Simulation summary

## Li2BeBrCl3 [R-3], temperature: 300
Boltzmann equation in r2SCAN results
average phonon broadening relative to mode frequency at 300 K from the BTE with the r2SCAN functional: 9.4 %

## KF [Fm-3m]
r2SCAN+rVV10 results
E_form: -2.97 eV per atom
measured: formation enthalpy -567.3 kJ/mol (298 K)

## Na6SeI [Amm2]
r2SCAN+rVV10 results
magnetic moment: 0.00 μB per atom

## Ga2GeSe2 [P3m1]
r2SCAN, averaged at 300 K results
average effective mass of holes: 0.43 m_e